Q: What does r2SCAN+rVV10 give for an F atom (bonded to Mo, and to Si of the surface) of intact adsorbed MoF6 on bare C54-TiSi2(001) (coverage 0.64 per nm²) (remark: the thin slab distorts; the surface is metastable, as it has a lower form; partly dissociated, with a bond stretched by over 18%; at best metastable, as a reacted form is lower; a bond of the surface opens)?
A: The F–Mo bond length is 2.25 Å, the r(F_ads–Si_surf) is 1.72 Å and the height z (z = 0 at the top heavy atom of the adsorbate-free surface) is 2.3 Å.

Task: estimate the r2SCAN+rVV10 result for an F atom (in F5Mo; bonded to Mo; one of 4 alike) of reacted MoF6 (split into F5MoO (with O from the slab, with no bond to the surface) and F (on Al)) on amorphous Al₂O₃ bearing 7.2 OH groups per square nanometer (θ = 0.90 nm⁻²) (remark: one small patch, and a learned potential made the glass; the surface is metastable, as it has a lower form; includes a rearrangement of the slab; other products may be lower).
Answer: F–Mo bond length 1.87 Å and height z (z = 0 at the top heavy atom of the adsorbate-free surface) -0.3 Å